Within r2SCAN meta-GGA, a (210)-oriented Mg6HfS8 surface (Fm-3m) (Mg4S4-terminated, with Mg2HfS4 beneath, from the bulk band edges) is found to have an ionization potential of 5.87 eV.